Compound & System & Method & Remark & Zero-phonon line for electron capture in charge state +4 [eV] & Structural relaxation energy after a defect of charge +4 captures an electron [eV] & Average phonon energy ⟨ħω⟩ for electron trapping at a defect of charge +4 [meV] & Lower bound on the Huang–Rhys factor S for electron capture in charge state +4 & Classical barrier for nonradiative electron capture in the +4 charge state [eV] & PL band maximum ħω_max for radiative capture of a CBM electron in charge state +4 [eV] \\
\hline
ferroelectric orthorhombic HfO$_2$ & Ti$_{\mathrm{i}}$ center & DD-RSH-CAM & a lower state may be missing; this method missed its lab check on levels & 3.90 & 1.23 & 74 & 16.5 & 1.46 & 2.68 \\